RhCoPtAl₃ in Immm, orthorhombic by PET-OMat-S (machine-learned potential) => Debye temperature from elastic constants 388.5 K
YLuTa2O8 in C2, neutral Lu interstitial, 24-atom cell, from the pure elements by r2SCAN => formation enthalpy 3.7 eV